Calculated properties

Formula & Symmetry & System & Theory & Remark & Activation energy of diffusion at a fixed vacancy concentration [eV] \\
\hline
Ni₂Al₃ & #164 & Sc diffusion via vacancies, on Al's site, paired with a vacancy of Al & r2SCAN & this method missed its lab check; an upper bound & 0.68 \\